{"formula": "hexagonal BaGaSn", "sg": "#194", "case": "(10-13) surface", "xc": "r²SCAN+rVV10", "surface energy [J/m2]": 0.75}
{"formula": "Ta5As4", "sg": "I4/m", "case": "(210) surface", "xc": "r2SCAN", "surface energy [J/m2]": 1.35}
{"formula": "hexagonal YNi2Ir3", "sg": "#191", "case": "(11-21) surface, NM calculation", "xc": "r2SCAN", "surface energy [J/m2]": 2.23}
{"formula": "orthorhombic ThRu2B2", "sg": "#70", "case": "(111) surface", "xc": "r2SCAN", "surface energy [J/m2]": 1.93}
{"formula": "LuHSe", "sg": "P-6m2", "case": "(11-22) surface", "xc": "r²SCAN+rVV10", "surface energy [J/m2]": 1.32}
{"formula": "cubic HgTe", "sg": "#216", "case": "(100) surface", "xc": "PBE", "surface energy [J/m2]": 0.11}
{"formula": "orthorhombic LuNiSi3", "sg": "#65", "case": "(001) surface, NM calculation", "xc": "r2SCAN", "surface energy [J/m2]": 1.85}
{"formula": "Mg2Ag", "sg": "I4/mmm", "case": "(001) surface", "xc": "r2SCAN", "surface energy [J/m2]": 0.78}
{"formula": "cubic LaIrSi", "sg": "#198", "case": "(100) surface", "xc": "r2SCAN", "surface energy [J/m2]": 1.58}
{"formula": "hexagonal BaAuSi", "sg": "#187", "case": "(10-11) surface", "xc": "PBE", "surface energy [J/m2]": 0.55}
{"formula": "inverse perovskite Ba3PbO", "case": "(211) surface", "xc": "r2SCAN", "surface energy [J/m2]": 0.55}
{"formula": "CsAcTe2", "sg": "Fm-3m", "case": "(331) surface", "xc": "r²SCAN+rVV10", "surface energy [J/m2]": 0.36}
{"formula": "CeThO4", "sg": "P4/mmm", "case": "(100) surface", "xc": "r²SCAN+rVV10", "surface energy [J/m2]": 1.38}
{"formula": "anti-CdCl2-type Cs2O", "sg": "#166", "case": "(10-14) surface", "xc": "r²SCAN+rVV10", "surface energy [J/m2]": 0.23}
{"formula": "rhombohedral Ba2Rh3Pt", "sg": "#166", "case": "(10-11) surface, alternative termination", "xc": "r2SCAN", "surface energy [J/m2]": 0.95}
{"formula": "rhombohedral BaCu2Ga", "sg": "#166", "case": "(0001) surface, alternative termination", "xc": "r2SCAN", "surface energy [J/m2]": 0.83}